Relaxed structures from a DFT study of the reaction RhF6* → RhF5* + F* on Si-terminated MnP-type RhSi(011) (axes b < a < c) precovered with 10.1 F per nm²

They can include metastable forms and reference structures, such as a clean host or a free molecule. Learned potentials proposed many of the starting structures, and made any amorphous part.

A slab (F16Rh48Si48), relaxed in rev-vdW-DF2 with the first 48 atoms held:
112
Lattice="13.2151 0 0 -5.5688 11.9845 0 0 0 25" pbc="T T F"
Si 12.645 1.027 6
Si 5.431 1.414 6
Si 7.949 4.023 6
Si 0.735 4.41 6
Si 3.253 7.019 6
Si 9.255 7.406 6
Si -1.443 10.016 6
Si 4.559 10.403 6
Rh 10.353 0.718 6.726
Rh 1.421 2.201 6.726
Rh 5.657 3.714 6.726
Rh 9.94 5.197 6.726
Rh 0.961 6.71 6.726
Rh 5.244 8.194 6.726
Rh -3.735 9.707 6.726
Rh 0.548 11.19 6.726
Rh 3.475 0.243 6.992
Rh 7.711 1.756 6.992
Rh -1.221 3.239 6.992
Rh 3.015 4.752 6.992
Rh 7.298 6.235 6.992
Rh -1.681 7.748 6.992
Rh 2.602 9.231 6.992
Rh 6.838 10.744 6.992
Si 3.701 2.543 7.718
Si 9.702 2.93 7.718
Si -0.995 5.539 7.718
Si 5.006 5.926 7.718
Si 7.524 8.535 7.718
Si 0.31 8.922 7.718
Si 2.828 11.531 7.718
Si -4.386 11.918 7.718
Si 0.161 2.173 8.795
Si 6.162 2.559 8.795
Si 8.68 5.169 8.795
Si 1.466 5.556 8.795
Si 3.984 8.165 8.795
Si -3.23 8.552 8.795
Si -0.712 11.161 8.795
Si 5.289 11.548 8.795
Rh 6.848 0.35 9.521
Rh 11.084 1.863 9.521
Rh 2.152 3.346 9.521
Rh 6.388 4.859 9.521
Rh -2.544 6.343 9.521
Rh 1.692 7.856 9.521
Rh 5.975 9.339 9.521
Rh -3.004 10.852 9.521
Rh 4.219 1.387 9.721
Rh 8.059 7.379 9.714
Rh -0.969 8.912 9.749
Rh 8.451 2.933 9.762
Rh -0.476 4.401 9.773
Rh 3.729 5.889 9.76
Rh 3.357 10.371 9.752
Rh 7.583 11.926 9.791
Si 5.754 7.071 10.441
Si 1.096 10.056 10.445
Si 9.126 0.709 10.48
Si 1.948 1.107 10.501
Si 4.441 3.696 10.549
Si 10.447 4.11 10.507
Si -0.277 6.738 10.527
Si 8.262 9.684 10.524
Si 11.664 0.737 11.628
Si 0.821 3.425 11.639
Si 6.935 3.728 11.596
Si -2.427 9.785 11.639
Si 5.505 0.645 11.665
Si 9.482 6.41 11.665
Si 2.276 6.659 11.654
Si 4.647 9.417 11.688
Rh 11.752 3.021 12.133
Rh 2.358 8.958 12.141
Rh 3.22 0.071 12.194
Rh 7.657 1.475 12.204
Rh 2.842 4.398 12.193
Rh 7.153 6.131 12.17
Rh 6.725 10.42 12.206
Rh -1.688 7.565 12.348
Rh 0.681 1.176 12.407
Rh 9.117 4.051 12.412
Rh 0.316 5.654 12.423
Rh 4.567 7.149 12.402
Rh -0.135 10.279 12.366
Rh 8.85 8.662 12.539
Rh 4.181 11.734 12.46
Rh 5.046 2.878 12.623
Si 6.551 8.24 13.094
Si 9.496 1.827 13.741
Si -3.835 10.778 13.673
Si 1.338 11.672 13.686
Si 5.891 4.858 13.762
Si -0.06 8.479 13.866
F 11.047 2.326 14.192
Si 2.561 3.475 14.322
F 10.197 4.977 14.259
Si -2.218 6.429 14.327
F 1.378 7.853 14.324
F 1.413 2.275 14.408
F 2.523 10.797 14.419
F -5.125 11.456 14.449
F 4.797 5.599 14.716
F 6.115 0.28 14.949
F 3.831 2.643 14.921
F 6.908 4.289 14.88
F -2.944 10.394 14.954
F 8.922 1.738 15.236
F -0.977 5.984 15.251
F -3.215 7.261 15.261
F -0.632 8.905 15.296
F 2.101 4.451 15.494
